{"formula": "wurtzite aluminum phosphide", "xc": "HSE06", "computed band gap [eV]": 2.68, "measured": "AlP (F-43m): band gap 2.49 eV"}